formula  system  method  remark  Hf 4f7/2 CLS relative to the substrate component [eV]
fluorine-terminated m-HfO₂(001) with a bridging F density of 7.6 nm⁻²  surface Hf atom (bonded to 4 O and 2 F, and to Cl of the adsorbate; 1.0 Å below the adsorbate-free surface's top heavy atom) beside intact adsorbed ZrCl4, adsorbed at an areal density of 0.95/nm²  HSE06 ΔSCF on r²SCAN+rVV10 geometries  its lab check passed, but had no case like this; one of several forms of this termination; the surface is metastable, as it has a lower form; less sure for a transition metal in a compound  0.06